DFT results

optB88-vdW run on TiMoS4 (space group P-6m2) finished: density of states within about 0.4 eV of the Fermi level = 0.212 states/eV per atom